Compound  Symmetry  Method  Remark  In₂PSb–Al₂PSb mixing energy (Cm endmembers as reference) [meV/atom]
monoclinic AlIn₃P₂Sb₂  Cm  GGA-PBEsol  doubtful: it includes the strain energy of another functional's geometry  9.502